DFT results

According to DFT-LDA, GaLa2Y2Zn3 in R3m, No. 160 (remark: doubtful: it includes the strain energy of another functional's geometry) has a heat of formation of -0.4 eV per atom.

At the r²SCAN+rVV10 level, the (001) surface of CsLiI2 in P4/nmm (10.5 Å film) shows a CBM depth below vacuum of 1.3 eV.

According to MS-B86bl, the (110) face of CNNb2 in Cmc2_1, No. 36 (4.1 Å thick) (remark: doubtful: it includes the strain energy of another functional's geometry) has a surface energy of 2.3 J/m2.

According to r²SCAN, a neutral Co monovacancy (VCo) (site 2 of 4) in Co8CuHf3 in R3m, No. 160 (supercell size: 36 atoms, reference: pure elements) (remark: doubtful) has a formation enthalpy of 2.1 eV.

At the r²SCAN level, LiAgHgBr4 in I-4 shows an elastic tensor component C33 of 15.33 GPa, an elastic tensor component C44 of 6.04 GPa, an E_mix (ref. Li2HgBr4 and Ag2HgBr4, both I-4) of 0.873 meV atom⁻¹, a Voigt-Reuss-Hill Poisson ratio ν_VRH of 0.367, an aggregate compressional wave velocity V_P of 1.981 km/s and a transverse elastic wave velocity in the polycrystal of 0.907 km/s.

At the GGA-PBEsol level, the (110) face of Au2GdIn in Fm-3m, No. 225 (9.8 Å thick) shows a surface energy of 1.1 J/m2.

At the r²SCAN+D3(BJ)-ATM level, a neutral Ti vacancy (17-fold site) in Ti5Si3N in P63/mcm (36-atom cell) shows an average DOS within approximately ±0.4 eV of the Fermi level of 0.533 states/eV per atom.

According to DFT-LDA, a neutral N interstitial defect (N_i) in IrYZr in P31m, No. 157 (calculated in a cell of 27 atoms) has an average DOS within approximately ±0.4 eV of the Fermi level of 0.890 states/eV per atom.

According to r²SCAN, a neutral Mg monovacancy (VMg) in MgO3Zn2 in P-3m1, No. 164 (supercell size: 24 atoms, reference: pure elements) has a formation enthalpy of 7.7 eV.

According to GGA-PBEsol, BaGeNi2 in R-3m, No. 166 has a heat of formation of -0.4 eV per atom.

At the GGA-PBEsol level, the (110) face of Al2SSe2 in Imm2, No. 44 (10.8 Å thick) shows an ionization energy of 6.3 eV.

According to rev-vdW-DF2, a P substitutional on Se (PSe) in SeTe2 in R3m, No. 160 (substituted fraction x = 1/16) (remark: doubtful: it includes the strain energy of another functional's geometry) has a substitution energy of 1.2 eV.

At the r²SCAN level, a neutral Ca monovacancy (VCa) (site 2 of 3) in Ag6Ca5Sr in P2/m, No. 10 (calculated in a cell of 24 atoms) shows an average DOS within approximately ±0.4 eV of the Fermi level of 0.581 states/eV per atom.

At the DFT-LDA level, the (110) face of half-Heusler RhSbTi (8.6 Å thick) shows a calculated band-gap energy of 0.2 eV.

According to DFT-LDA, the (010) surface of Mg3S2Se in Immm (13.2 Å film) has an ionization energy of 5.2 eV.

According to HSE, the (100) face of CSi2Sn in Fmm2, No. 42 (16.5 Å thick) has a calculated band-gap energy of 1.2 eV.

According to DFT-LDA, C5Mo6 in C2/m, No. 12 has an average DOS within approximately ±0.4 eV of the Fermi level of 0.606 states/eV per atom.

According to TM, the (11-20) face of AsBaPd in P-6m2, No. 187 (6.5 Å thick) has an average DOS within approximately ±0.2 eV of the Fermi level of 1.047 states/eV per atom.

At the GGA-PBEsol level, the (101) face of Co2RhSc3 in P4/mmm, No. 123 (11.8 Å thick) (remark: doubtful) shows an average DOS within approximately ±0.2 eV of the Fermi level of 0.611 states/eV per atom.

At the HSEsol level, the (110) face of GeRh2Zn in P4/mmm, No. 123 (4.2 Å thick) shows a calculated band-gap energy of 0.0 eV.

According to PET-OMat-S (machine-learned potential), AlGaRu8TaZr5 in P2/m, No. 10 has a heat of formation of -0.6 eV per atom.

According to HSE, the (100) face of PS2Sc4Si in I-4m2, No. 119 (10.5 Å thick) has an E_vac − E_F of 3.5 eV.

At the r²SCAN level, Br6CsSbSr in P312, No. 149 shows a length of lattice vector a of 7.650 Å, a c lattice constant of 7.896 Å, a volumetric mass density of 3.410 g/cm3, an avg. NN distance r_NN of 2.939 Å and a smallest interatomic separation of 2.823 Å.

At the r²SCAN level, the (001) face of PoSr in Fm-3m, No. 225 (6.8 Å thick) shows a surface energy of 0.3 J/m2.